* hexagonal boron nitride, Mg(B)-H(i) pair, at the measured lattice, charge -1, spin 1/2, about Cs symmetry, nucleus: N with 3 B at 1.43 to 1.48 Å, 1.48 Å from the atom with the most spin, mean of 2 alike: DD-PBE0 on HSE06 geometries (remark: this charge is never the stable one) isotropic ¹⁴N hyperfine coupling a 10.2 MHz, axial ¹⁴N hyperfine coupling b (A∥ = a + 2b) 1.96 MHz, quadrupole coupling eQVzz/h of ¹⁴N -0.50 MHz, net spin on the atom (in its Voronoi cell) 0.046 electrons
* wurtzite aluminium nitride, Hf(Al)-Sc(Al) pair, charge 0, spin 1/2, about C1 symmetry, nucleus: N with 3 Al at 1.87 to 1.90 Å and 1 Hf at 2.09 Å, 4.88 Å from the atom with the most spin: PBEsol on HSE06 geometries isotropic ¹⁴N hyperfine coupling a 9.85 MHz, axial ¹⁴N hyperfine coupling b (A∥ = a + 2b) 1.38 MHz, quadrupole coupling eQVzz/h of ¹⁴N -0.83 MHz, net spin on the atom (in its Voronoi cell) 0.032 electrons
* Si2N2O (space group Cmc21), C on N's site next to P on Si's site, charge -1, spin 1/2, about C1 symmetry, nucleus: N with 2 Si at 1.68 to 1.70 Å and 1 P at 1.86 Å, 1.86 Å from the atom with the most spin: r2SCAN on HSE06 geometries (remark: this charge is never the stable one; in a test radical the isotropic part was over 25% off the all-electron value) isotropic ¹⁴N hyperfine coupling a 85.1 MHz, axial ¹⁴N hyperfine coupling b (A∥ = a + 2b) 8.83 MHz
* beta-trisilicon tetranitride (space group P6_3/m), Re(Si) center, charge 0, spin 1/2, about Cs symmetry, nucleus: N with 2 Si at 1.70 to 1.72 Å and 1 Re at 1.89 Å, 1.89 Å from the atom with the most spin: HSE06 isotropic ¹⁴N hyperfine coupling a -2.48 MHz, axial ¹⁴N hyperfine coupling b (A∥ = a + 2b) 0.31 MHz, quadrupole coupling eQVzz/h of ¹⁴N 0.77 MHz, field-gradient asymmetry η 0.32, net spin on the atom (in its Voronoi cell) 0.001 electrons, net s spin on the atom (in its PAW sphere) -0.001 electrons
* hafnium zirconate (space group Pc), N(O)-W(Hf) pair, polar orthorhombic phase, Hf and Zr in alternate (001) planes, charge -1, spin 1, on the O site with 2 Hf and 2 Zr at a mean 2.19 Å, about C1 symmetry, nucleus: N with 1 W at 2.05 Å, 2 Zr at 2.09 to 2.18 Å and 1 Hf at 2.19 Å, part of the defect, 2.05 Å from the atom with the most spin: HSE06 isotropic ¹⁴N hyperfine coupling a -1.74 MHz, axial ¹⁴N hyperfine coupling b (A∥ = a + 2b) -1.06 MHz, quadrupole coupling eQVzz/h of ¹⁴N 1.22 MHz, field-gradient asymmetry η 0.32, net spin on the atom (in its Voronoi cell) 0.069 electrons, net s spin on the atom (in its PAW sphere) -0.001 electrons
* B1 magnesium monoxide, N(O)-Na(Mg) pair, charge +1, spin 1/2, about Cs symmetry, nucleus: N with 1 O at 1.46 Å, 4 Mg at 1.96 to 2.38 Å and 1 Na at 2.70 Å, part of the defect and with the most spin: PBEsol on HSE06 geometries (remark: this charge is never the stable one) isotropic ¹⁴N hyperfine coupling a 14.8 MHz, axial ¹⁴N hyperfine coupling b (A∥ = a + 2b) 33.6 MHz, quadrupole coupling eQVzz/h of ¹⁴N -8.41 MHz, net spin on the atom (in its Voronoi cell) 0.651 electrons
* wurtzite gallium mononitride, Ca(Ga) center, charge +1, spin 1, about Cs symmetry, nucleus: N with 3 Ga at 1.96 to 1.98 Å and 1 Ca at 2.26 Å, with the most spin, mean of 2 alike: DD-PBE0 on HSE06 geometries isotropic ¹⁴N hyperfine coupling a 11.6 MHz, axial ¹⁴N hyperfine coupling b (A∥ = a + 2b) 16.3 MHz, quadrupole coupling eQVzz/h of ¹⁴N 3.41 MHz, net spin on the atom (in its Voronoi cell) 0.686 electrons